B at the Rh(111)/TiN(111) coincidence interface with Ti-terminated TiN, most stable site, solute coverage 1 atom per 1.00 nm², 16:13 coincidence cell, 13.9° rotation, TiN strained -0.4% and -0.4%; r2SCAN (remark: an idealized interface, with no sites tried inside the TiN); distance between the boron solute and its closest rhodium neighbor: 2.01 angstrom; net Bader charge of the B solute: 0.26 e; Hirshfeld magnetic moment of the B solute: 0.00 Bohr magnetons; Voronoi cell volume of the B solute: 8.5 Å^3